Computed values

A neutral vacant Ta site in ordered Ta₀.₅Nb₀.₅As₀.₅P₀.₅ (space group #44) (36-site supercell, all Δμ = 0 relative to the elemental phases) was studied in GGA-PBE (remark: doubtful: it includes the strain energy of another functional's geometry), where its defect formation energy equals 3.75 eV.

A neutral H interstitial in Pb2SnSe3 (space group P2/m) (24-atom cell, from the pure elements) was studied in GGA-PBEsol (remark: doubtful), where its defect formation energy equals 1.05 eV.